Simulation summary

r²SCAN+rVV10 run on PtAg (P-6m2) finished: average volume per atom = 15.8 Å³/atom
r2SCAN run on Ba3Lu2O6 (#139) finished: average volume per atom = 18.0 Å³/atom
r2SCAN run on Ta2V3Si (#194) finished: root-mean-square band velocity at E_F = 2.76 10⁵ m/s, unscreened plasma frequency along a = 3.12 eV, ω_p (E ∥ b) = 3.12 eV, plasma frequency for light polarized along c = 4.02 eV
r2SCAN run on HfRe (#221), (221) surface finished: vacuum work function = 4.19 eV